Simulation summary

PBEsol ΔSCF on r2SCAN geometries predicts that a complex of the H interstitial and Al-site B (H_i–B_Al) in AlN (aluminum nitride) (charge -1, atom: N with 1 B at 1.63 Å and 3 Al at 1.90 to 1.92 Å, 1.6 Å from the defect) (remark: such values missed their lab check) has a N 1s core-level shift (CLS) referenced to the ideal bulk crystal of -0.25 eV.
PBEsol ΔSCF on r2SCAN+rVV10 geometries gives an N atom (in C12H31MoN4; bonded to H, 2 C and Mo) of reacted Mo(NtBu)2(NMe2)2 (turned into C12H31MoN4 (with H from the slab, on O)) on SiO2 (amorphous, 4.1 surface OH per nm²) (θ = 0.34 nm⁻²) (remark: not checked against measurements; one small patch, and a learned potential made the glass; the surface is metastable, as it has a lower form; other products may be lower) a core-level N 1s binding-energy shift (relative to N bonded to 2 C and Mo in gaseous Mo(NtBu)2(NMe2)2) of 1.98 eV.
HSE06 ΔSCF on r2SCAN+rVV10 geometries predicts that an N atom (bonded to 2 C and Si, and to Si of the surface) of intact adsorbed SiH3(NMe2) on bare Si(100) p(2×2) surface with tilted dimers (θ = 0.85 nm⁻²) (remark: not checked against measurements; at best metastable, as a reacted form is lower) has a core-level N 1s binding-energy shift (relative to N bonded to 2 C and Si in gaseous SiH3(NMe2)) of 0.81 eV.
r2SCAN ΔSCF on r2SCAN+rVV10 geometries predicts that an N atom (bonded to 2 C and Hf; one of 3 alike) of intact adsorbed Hf(NMe2)4 on amorphous Si3N4 with 4.3 NH2 and 4.3 NH per nm² (coverage 0.86 per nm²) (remark: not checked against measurements; one small patch, and a learned potential made the glass; the surface is metastable, as it has a lower form; a bond of the surface opens) has a N 1s CLS vs. the N site with one Hf and 2 C as bonded neighbours in gas-phase TDMAHf of -0.73 eV, a N 1s binding-energy shift excluding final-state relaxation (reference: N bonded to 2 C and Hf in the gas-phase Hf(NMe2)4 precursor) of 0.16 eV and a ΔBE_final-state(N 1s) vs. N bonded to 2 C and Hf in Hf(NMe2)4(g) of -0.89 eV.